Within r2SCAN, Pd$_2$GdCeP$_2$ [#164] is found to have a Pd–P nearest-neighbor distance of 2.43 Å, a Gd–Pd nearest-neighbor distance of 3.07 Å and a Ce–P nearest-neighbor distance of 3.14 Å.

AlSrF$_5$ [#87] was studied in r2SCAN, where its Al–F nearest-neighbor distance equals 1.77 Å and its Sr–F nearest-neighbor distance equals 2.39 Å.